First-principles data

With PBEsol on r2SCAN geometries, we obtain for Pt substituted at the Ta position in non-crystalline Ta50C25N25 (site-averaged) (remark: not checked against measurements; a learned potential made the glass; some hops end in hardly any well; some hops differ from the host atom's; sites were chosen for an easy hop of the host's atom) a vacancy-hop activation energy relative to Ta self-diffusion (migration barrier difference minus binding energy) of -0.65 eV.